Computed values

At the PET-MAD-S 1.6 (machine-learned potential) level, ordered In0.4Ga0.6Sb (R3m) shows an E_form of -0.22 eV per atom.
According to r²SCAN, Cu2GaAlTe4 (I-42m) has an E_form of -0.38 eV per atom.
According to r²SCAN, OsAsSb (Pmn2_1) has an E_form of -0.17 eV per atom.
At the LDA level, BaMgN12 (F222) shows an E_form of -0.29 eV per atom.
According to r2SCAN+SOC, ScZrZnCd (I4/mmm) has an E_form of -0.26 eV per atom.
At the r2SCAN+D3(BJ)-ATM level, KMgBiCl6 (P312) shows an E_form of -1.81 eV per atom.
According to LDA, MgLa3Y2 (P4/mmm) has an E_form of -0.02 eV per atom.
At the r²SCAN level, HfNb2O4 (I4_1/amd) shows an E_form of -2.43 eV per atom.
At the GGA-PBEsol level, Li2MgSiSe4 (I-4) shows an E_form of -0.96 eV per atom.
According to vdW-DF3-opt2, TiTa3Nb2C6 (P3m1) has an E_form of -0.74 eV per atom.
According to AM05, Ti3Si (Pm-3m) has an E_form of -0.49 eV per atom.
According to PET-OMat-S (machine-learned potential), Ta2Mo3Ni (R-3m) has an E_form of -0.03 eV per atom.
According to r²SCAN, ordered Sc0.5Ga0.5N (Pmmn) has an E_form of -1.16 eV per atom.
At the r²SCAN level, NiPt3Si8 (Pm-3m) shows an E_form of -0.39 eV per atom.
At the HSE level, Be2LiGaSe4 (I-42m) shows an E_form of -0.95 eV per atom.
At the GGA-PBEsol level, Na2SrI4 (C2/m) shows an E_form of -1.60 eV per atom.
According to GGA-PBEsol, Ti5Cu (Cmmm) has an E_form of 0.02 eV per atom.
At the HSE level, ordered Ga0.4Al0.6Bi (I-4m2) shows an E_form of -0.03 eV per atom.
At the r²SCAN level, RePt8 (I4/mmm) shows an E_form of -0.05 eV per atom.
According to PET-OMat-S (machine-learned potential), ordered Zr0.5Ti0.5As (R-3m) has an E_form of -0.95 eV per atom.
According to PET-OMAD-S (machine-learned potential), Al2GaBAs4 (Pmm2) has an E_form of -0.19 eV per atom.
At the HSE level, CdInSbSe (R3m) shows an E_form of -0.46 eV per atom.
According to optB88-vdW, PNO2H6 (C2/m) has an E_form of 0.25 eV per atom. Measurements on PNO2H6 (Cmme) find a formation enthalpy of -0.7806 eV/atom (298 K).
At the r²SCAN level, Rb2NbSeI2Br3 (Fmm2) shows an E_form of -1.43 eV per atom.
At the HSE level, Mn3CoSn8 (P422) shows an E_form of 0.04 eV per atom.
At the r²SCAN level, Zn4SSe2Te (I-4) shows an E_form of -0.79 eV per atom.
According to PBEsol+SOC, TaZnGaSi (I-4m2) (remark: doubtful: it includes the strain energy of another functional's geometry) has an E_form of -0.17 eV per atom.
According to MS2, Ca4AsPO (I4mm) (remark: doubtful: it includes the strain energy of another functional's geometry) has an E_form of -1.78 eV per atom.
At the PET-OMat-S (machine-learned potential) level, CsCdSbCl6 (P312) shows an E_form of -1.42 eV per atom.
According to PET-OMat-S+D3(BJ) (machine-learned potential), K2Li2HfTe4 (C222) has an E_form of -0.98 eV per atom.
At the r²SCAN level, MgSrRh4 (F-43m) shows an E_form of -0.21 eV per atom.
According to HSE, HfZrMoPd (P4mm) has an E_form of -0.47 eV per atom.